With r²SCAN+rVV10, we obtain for the band of the Sn-O stretch of OH bonded to Sn (the higher in wavenumber of 2 such; one mode per cell) at the reacting site before the step Sn-O-H* + HfCl4 → Sn-O-HfCl3* + HCl (earlier: SnCl4 binds at O-H and loses Cl as HCl, then H2O replaces the grafted group's Cl with OH, releasing HCl (three times)) on SiO₂(101) (α-cristobalite, 4.9 single silanols/nm²) (in-plane cell area of 1.6 nm²) an average bond length for the stretching mode of 1.960 angstrom and a Cartesian interatomic force constant along the bond of 18.8 eV/Å².